| Compound | Symmetry | Functional | Result |
|---|---|---|---|
| GeS3SeZr | Cmc21, No. 36 | r2SCAN+rVV10 | rms displacement at 298 K (Zr, a) 0.068 Å; rms displacement at 298 K (Zr, b) 0.098 Å; rms displacement at 298 K (Zr, c) 0.086 Å; rms displacement at 298 K (Ge, a) 0.086 Å; rms displacement at 298 K (Ge, b) 0.111 Å; rms displacement at 298 K (Ge, c) 0.089 Å |
| ordered AgGaSe1.5S0.5 | C2, No. 5 | r2SCAN | rms displacement at 298 K (Ag, a) 0.176 Å; rms displacement at 298 K (Ag, b) 0.163 Å; rms displacement at 298 K (Ag, c) 0.186 Å; rms displacement at 298 K (Ga, a) 0.108 Å; rms displacement at 298 K (Ga, b) 0.111 Å; rms displacement at 298 K (Ga, c) 0.113 Å |
| O6ScTi2V | P1, No. 1 | r2SCAN+U | rms displacement at 298 K (Sc, a) 0.066 Å; rms displacement at 298 K (Sc, b) 0.064 Å; rms displacement at 298 K (Sc, c) 0.068 Å; rms displacement at 298 K (Ti, a) 0.063 Å; rms displacement at 298 K (Ti, b) 0.062 Å; rms displacement at 298 K (Ti, c) 0.062 Å |
| SbSe3Sn | P21/m, No. 11 | r2SCAN+rVV10 | rms displacement at 298 K (Sn, b) 0.107 Å; rms displacement at 298 K (Sb, b) 0.101 Å |